Simulation summary

aqueous [PtCl(OH)2(H2O)]⁻, square planar, singlet by ωB97M-V/SMD//B3LYP-D4 with no outer waters -> Pt-Cl bond order (Wiberg) 0.43, minimum platinum–hydroxide Wiberg bond index 0.45, highest WBI among the Pt–OH bonds 0.54, WBI(Pt–OH₂) 0.26